formula & symmetry & system & theory & remark & result & measured \\
\hline
orthorhombic CaAl2HfO6 (calcium aluminum hafnium oxide) & Imm2 & under 3 GPa & HSE06@PBE & - & calculated band gap Eg 6.05 eV & - \\
tetragonal Sr2RuPbO6 (strontium ruthenium lead oxide) & I4/m & - & DFT (LDA) & - & magnetic moment 0.22 μB/atom & - \\
hexagonal Co2RuNi intermetallic & P-6m2 & - & MACE-MPA-0 (machine-learned potential) & not the ground state & elastic constant C44 95.43 GPa; Voigt-Reuss-Hill Poisson ratio ν_VRH 0.283; polycrystalline longitudinal sound velocity 6.071 km/s; aggregate shear-wave velocity VS 3.341 km/s; Debye temperature derived from elastic moduli 486.6 K & - \\
TiMo2Ni9 & R3m & -1% uniaxial strain along [0001] & PET-OMat-S (machine-learned potential) & - & volume 11.8 Å^3/atom & - \\
tetragonal Fe & I4/mmm & uniaxial strain ε = -0.8% along [100] & DFT (LDA) & - & density of electronic states g(E) within roughly 0.4 eV on either side of the Fermi level 1.274 states/eV per atom; largest local magnetic moment (spin contribution) 1.414 Bohr magnetons; strain energy 0.803 meV/atom; uniaxial stress σ (positive in tension) -4.738 GPa & unstrained Fe (γ, Fm-3m): ordered moment = 0.7 μB (for Fe, neutron diffraction) \\
hexagonal TaMoS4 (tantalum molybdenum sulfide) & P-6m2 & - & DFT (LDA) & - & calculated band gap Eg 0.00 eV & - \\
monoclinic CsRbGe2Cl6 & Pm & uniaxial strain ε = +1.6% along [100] & DFT-PBEsol & - & first-shell Ge bond distance (max.) 2.338 Å; average strain perpendicular to the loading direction -0.484 % & - \\
tetragonal La2FeAlO6 (lanthanum iron aluminum oxide) & P4/mmm & - & DFT-PBE & doubtful & largest local magnetic moment (spin contribution) 2.063 Bohr magnetons & - \\
AsAlO3 & R3m & at 1.5 GPa & DFT-PBE & - & volume 11.5 Å^3/atom & - \\
hexagonal BaCaMn2O6 (barium calcium manganese oxide) & P-6m2 & cell parameters taken from BaSrMn2O6 & DFT-PBE & - & magnetic moment 0.60 μB/atom & - \\
trigonal Ge5Si & P3m1 & (11-20) biaxial strain, ε = +0.75% & rSCAN & - & volume 22.6 Å^3/atom & - \\
Hf3S5Te & - & freestanding sheet & DFT-PBE & - & a-axis length 6.401 Å; mean NN distance 2.587 Å; thickness between the outermost atoms 3.326 Å & - \\
orthorhombic TlGaOSe & Pmm2 & - & MACE-MPA-0 (machine-learned potential) & - & shear modulus (VRH average) 8.98 GPa; aggregate Young's modulus Y (VRH) 25.27 GPa; Voigt-Reuss-Hill Poisson ratio ν_VRH 0.406; polycrystalline longitudinal sound velocity 2.935 km/s; aggregate shear-wave velocity VS 1.167 km/s; Debye temperature derived from elastic moduli 138.0 K & - \\
tetragonal Li2Be2CSe & P4mm & - & PBE+D3(BJ) & - & volume 10.7 Å^3/atom & - \\
monoclinic Hf2TiVO8 (hafnium titanium vanadium oxide) & P2 & uniaxial strain ε = +1.2% along [010] & DFT-PBEsol & - & largest local magnetic moment (spin contribution) 0.935 Bohr magnetons; strain energy 0.830 meV/atom; uniaxial stress σ (positive in tension) 1.762 GPa & - \\
Cs2Co2P2O7 & Imm2 & - & DFT-r2SCAN & - & magnetic moment 0.00 μB/atom & - \\
trigonal Ga2NAs & P3m1 & - & DFT-PBEsol & - & density of electronic states g(E) within roughly 0.2 eV on either side of the Fermi level 0.143 states/eV per atom & - \\
Si4GeCSn2 & Cm & +1.5% biaxial strain in the (001) plane, other dimensions held & DFT-PBEsol & - & density of electronic states g(E) within roughly 0.2 eV on either side of the Fermi level 0.125 states/eV per atom; strain energy 5.328 meV/atom; mean biaxial stress (tension positive) 2.743 GPa & - \\
hexagonal ScNbN2Cl2 & P-6m2 & - & DFT-PBEsol & - & heat of formation -1.07 eV per atom & - \\
HfTi2Se6 (hafnium titanium selenide) & - & freestanding sheet, +2.4% in-plane uniaxial strain perpendicular to the shortest lattice vector, other dimensions fixed & DFT-PBE & - & work function 5.22 eV & - \\
cubic AlSb (aluminum antimonide) & F-43m & - & rSCAN & doubtful: it includes the strain energy of another functional's geometry & heat of formation -0.27 eV per atom & formation enthalpy = -50.2 kJ/mol \\
1T-HfS2 & P-3m1 & - & PBE+D3(BJ) & - & calculated minimum direct energy gap 1.790 eV & - \\
trigonal Ba2HfVS6 (barium hafnium vanadium sulfide) & P-3m1 & - & DFT-PBE & doubtful & density of electronic states g(E) within roughly 0.2 eV on either side of the Fermi level 0.403 states/eV per atom; spin polarisation near the Fermi level 64.88 %; largest local magnetic moment (spin contribution) 0.652 Bohr magnetons & - \\
tetragonal ScHgInC2 (scandium mercury indium carbide) & P-4m2 & - & optB88-vdW & - & heat of formation 0.87 eV per atom & - \\